Calculated properties

HSE06+D3 gives trigonal Bi$_2$Sn$_5$S$_8$ in P$\bar{3}$m1, No. 164 a mean atomic volume of 23.9 Å³ per atom.